Within PBEsol on HSE06 geometries, C on O's site next to Zn on Al's site in α-Al2O3 (R-3c) (charge +2, spin 1/2, about C1 symmetry, nucleus: Al with 5 O at 1.84 to 1.99 Å and 1 C at 2.18 Å, 2.18 Å from the atom with the most spin) (remark: the isotropic part lacks core polarization) is found to have an isotropic ²⁷Al hyperfine coupling a of 25.1 MHz and an axial ²⁷Al hyperfine coupling b (A∥ = a + 2b) of 5.59 MHz.
Mg on Al's site next to Zn on Al's site in wurtzite AlN (P63mc) (charge +1, spin 3/2, about C1 symmetry, nucleus: Al with 4 N at 1.87 to 1.91 Å, 1.91 Å from the atom with the most spin) was studied in PBEsol on HSE06 geometries (remark: the ground state is unsure; the isotropic part lacks core polarization), where its isotropic ²⁷Al hyperfine coupling a equals -3.92 MHz and its axial ²⁷Al hyperfine coupling b (A∥ = a + 2b) equals 0.32 MHz.
Within r²SCAN on HSE06 geometries, the Ti–Al complex (Ti_Hf–Al_Zr) in ordered Hf₀.₅Zr₀.₅O₂ (Pc) (polar orthorhombic phase, Hf and Zr in alternate (001) planes, charge 0, spin 1/2, about C1 symmetry, nucleus: Al with 6 O at 1.92 to 1.98 Å, part of the defect, 1.97 Å from the atom with the most spin) (remark: a lower, rearranged state exists; the isotropic part lacks core polarization) is found to have an isotropic ²⁷Al hyperfine coupling a of -22.8 MHz and an axial ²⁷Al hyperfine coupling b (A∥ = a + 2b) of 0.76 MHz.
Within DD-PBE0 on HSE06 geometries, the Al–Al complex (Al_Si–Al_Si) in HfSiO₄ (I4₁/amd) (charge -1, spin 1/2, about Cs symmetry, nucleus: Al with 4 O at 1.70 to 1.81 Å, part of the defect, 1.81 Å from the atom with the most spin) (remark: this charge is never the stable one; the isotropic part lacks core polarization) is found to have an isotropic ²⁷Al hyperfine coupling a of -21.4 MHz and an axial ²⁷Al hyperfine coupling b (A∥ = a + 2b) of 1.43 MHz.